Task: estimate the r2SCAN molecular dynamics result for the recoil ejection of ZnF from the surface of wz-ZnO(101̄0) (bare, then O exchanged for 2 F, 0.7/nm²) (kick along the outward normal to the group ZnF as a whole with ligands that it shared with its neighbours, which has 2 Zn-O, 1 Zn-F and 1 F-Zn bonds to the surface and whose Zn lies 1.36 Å below the highest atom, 1.34 nm² cell at 0 K, one trajectory after a recoil of 8.314 eV).
Answer: normal translational energy of ZnF at t = 13.54 fs 7.13 eV, normal translational energy of ZnF at t = 24.92 fs 5.55 eV, normal translational energy of ZnF at t = 40.88 fs 3.71 eV, normal translational energy of ZnF at t = 62.09 fs 2.01 eV, normal translational energy of ZnF at t = 88.87 fs 0.97 eV and normal translational energy of ZnF at t = 124.86 fs 0.73 eV